First-principles data

The band of the Ga-O stretch of O bonded to Ga and Si (mixed with the Si-O stretch of O bonded to Ga and Si; symmetric Si-C stretch of CH3 bonded to Si; one mode per cell) at the reacting site after the step O-H* + SiMe3(NMe2) → O-SiMe3* + HNMe2 on a-InGaZnO4 surface at a coverage of 6.9 OH/nm² (supercell cross-section 1.2 nm²) was studied in rev-vdW-DF2 (remark: not checked against measurements; one small patch, and a learned potential made the glass; the product may have lower forms), where its infrared band strength per cell for out-of-plane polarisation equals 8.7 km/mol. The band of the Si-O stretch of OH bonded to Hf and Si (one mode per cell) at the reacting site after the step Ge-O-H* + Hf(NMe2)4 → Ge-O-Hf(NMe2)3* + HNMe2 (earlier: GeCl4 binds at O-H and loses Cl as HCl, then H2O replaces the grafted group's Cl with OH, releasing HCl (three times)) on α-cristobalite SiO2(101) with 4.9 single silanols per nm² (1.6 nm² cell) was studied in GGA-PBEsol (remark: not checked against measurements; the product may have lower forms), where its infrared band strength per cell for out-of-plane polarisation equals 110 km/mol.